Computed values

[RPBE on r2SCAN geometries] Na substituted at the Ta position in non-crystalline Ru37Ta37N26, mean over sites (remark: not checked against measurements; a learned potential made the glass; some hops end in hardly any well; only 2 sites gave a value; sites were chosen for an easy hop of the host's atom): barrier to hop into a neighbouring Ta vacancy = 0.35 eV, activation energy of the vacancy hop relative to Ta's own (barrier difference less binding) = -0.76 eV
[RPBE on r2SCAN geometries] Al substituted at the Ta position in non-crystalline Ta50C25N25, mean over sites (remark: not checked against measurements; a learned potential made the glass; some hops end in hardly any well; only 2 sites gave a value; sites were chosen for an easy hop of the host's atom): barrier to hop into a neighbouring Ta vacancy = 0.10 eV, activation energy of the vacancy hop relative to Ta's own (barrier difference less binding) = -1.48 eV
[PBEsol on r2SCAN geometries] In substituted at the Ta position in non-crystalline TaN, mean over sites (remark: not checked against measurements; a learned potential made the glass; other atoms move most in some hops; only 1 site gave a value; sites were chosen for an easy hop of the host's atom): barrier to hop into a neighbouring Ta vacancy = 0.45 eV
[r2SCAN] Cu substituted at the Ta position in non-crystalline Ta2N, mean over sites (remark: not checked against measurements; a learned potential made the glass; only 1 site gave a value; sites were chosen for an easy hop of the host's atom): barrier to hop into a neighbouring Ta vacancy = 0.27 eV
[r2SCAN] Al substituted at the Ta position in non-crystalline TaN, mean over sites (remark: not checked against measurements; a learned potential made the glass; some hops don't start from their lowest state; some hops end in hardly any well; sites were chosen for an easy hop of the host's atom): barrier to hop into a neighbouring Ta vacancy = 0.32 eV
[PBEsol on r2SCAN geometries] Re on Ta's site in amorphous Ru50Ta50, mean over sites (remark: not checked against measurements; a learned potential made the glass; only 2 sites gave a value; sites were chosen for an easy hop of the host's atom): barrier to hop into a neighbouring Ta vacancy = 1.67 eV
[RPBE on r2SCAN geometries] Mo substituted at the Ta position in non-crystalline Ta4N5, mean over sites (remark: not checked against measurements; a learned potential made the glass; the electronic state varies in some hops; sites were chosen for an easy hop of the host's atom): barrier to hop into a neighbouring Ta vacancy = 1.05 eV, activation energy of the vacancy hop relative to Ta's own (barrier difference less binding) = 0.39 eV
[PBEsol on r2SCAN geometries] Sb on Ta's site in amorphous TaN, mean over sites (remark: not checked against measurements; a learned potential made the glass; some hops don't start from their lowest state; only 2 sites gave a value; sites were chosen for an easy hop of the host's atom): barrier to hop into a neighbouring Ta vacancy = 0.31 eV
[PBEsol on r2SCAN geometries] Ru substituted at the Ta position in non-crystalline Ta2N, mean over sites (remark: not checked against measurements; a learned potential made the glass; sites were chosen for an easy hop of the host's atom): barrier to hop into a neighbouring Ta vacancy = 0.39 eV
[r2SCAN] Ru on Ta's site in amorphous Ru50Ta50, mean over sites (remark: not checked against measurements; a learned potential made the glass; only 2 sites gave a value; sites were chosen for an easy hop of the host's atom): barrier to hop into a neighbouring Ta vacancy = 1.66 eV
[PBEsol on r2SCAN geometries] Zn substituted at the Ta position in non-crystalline Ta4N5, mean over sites (remark: not checked against measurements; a learned potential made the glass; only 1 site gave a value; sites were chosen for an easy hop of the host's atom): barrier to hop into a neighbouring Ta vacancy = 0.34 eV, activation energy of the vacancy hop relative to Ta's own (barrier difference less binding) = -0.38 eV
[PBEsol on r2SCAN geometries] Ru on Ta's site in amorphous Ta4N, mean over sites (remark: not checked against measurements; a learned potential made the glass; sites were chosen for an easy hop of the host's atom): barrier to hop into a neighbouring Ta vacancy = 1.34 eV